Simulation summary

crystal & space group & system & method & remark & formation energy for EF in the middle of the band gap [eV] \\
\hline
Mg4Se3S & Pmn21 & Br on Se's site, site 2a at 0 0.16 0.62, in the growth that favours it most & r2SCAN+rVV10 with HSE06 band edges & further charges may be stable & -0.31 \\